Simulation summary

GaAlBSb3 in Cm (P1 order with 57% unlike pairs) was studied in PBE0, where its calculated E_gap equals 1.3 eV.
Within OFR2, MgCo2Zn3Si2 in P3m1 (with the lattice vectors of MgRh2Zn3Si2) is found to have a calculated E_gap of 0.0 eV.
Within HSE06 hybrid DFT, HfMnO4 in P2_1/c is found to have a calculated E_gap of 2.4 eV.
Within HSE06 hybrid DFT, Zn4Mg3Se3Te4 in R3m is found to have a calculated E_gap of 1.5 eV.
Ti3WAl2 in P4/mmm was studied in revTPSS, where its calculated E_gap equals 0.0 eV.
Cr5W4 in P-3m1 was studied in OFR2, where its calculated E_gap equals 0.0 eV.
C5H3I2N in Fmm2 (at 1 GPa) was studied in PBEsol0, where its calculated E_gap equals 4.6 eV.
Within HSE06 hybrid DFT, YCo in Cmcm is found to have a calculated E_gap of 0.0 eV.
Ag2Cu2AlInGa2Se4Te4 in C2 (under biaxial strain of -1% in the (100) plane) was studied in HSE06 hybrid DFT, where its calculated E_gap equals 1.2 eV.
Within HSE12s, SnTe in P63/mmc (on the lattice of PbTe) is found to have a calculated E_gap of 0.0 eV. Experimentally, unstrained SnTe (phase not stated) has a band gap of 0.3 eV (4.2 K, direct, band order inverted at L).
Within HSE06 hybrid DFT, SrRu2SiP in I4mm is found to have a calculated E_gap of 0.0 eV.
Within r2SCAN meta-GGA, C7H7BrN2S in P-1 is found to have a calculated E_gap of 3.6 eV.
YIrGe2 in Cmcm was studied in r2SCAN meta-GGA, where its calculated E_gap equals 0.0 eV.
Within HSE06 hybrid DFT, Zr8Fe3Pt in C222 is found to have a calculated E_gap of 0.0 eV.
Within GW (G0W0@r2SCAN), Sc2O3 in Pbca (under biaxial strain of +1.2% in the (100) plane) is found to have a calculated E_gap of 6.2 eV. Experiment gives unstrained Sc2O3 (Ia-3) a band gap of 6.0 eV (approximate).
CoGa2O6 in Pnnm (spins alternating (001) planes) was studied in DFT (PBEsol), where its calculated E_gap equals 0.0 eV.